{"compound": "H-covered Si(110) surface, apart from the reacting sites", "system": "reaction F* + H* → HF(g) (recombinative desorption) at two bonded surface atoms (Si-F and Si-H), 1.25 nm² supercell", "method": "transition-state theory on r²SCAN+rVV10", "remark": "this method missed its lab check on barriers; the products lie above the transition state", "log10 k (k in s⁻¹) at 400 °C": -9.5, "log10 k (k in s⁻¹) at 600 °C": -4.3, "log10 k (k in s⁻¹) at 800 °C": -1.0, "log10 k (k in s⁻¹) at 1000 °C": 1.3}